## MgPd12Ag3 in P4/mmm
r2SCAN results
states at the Fermi level: 1.06 per eV per atom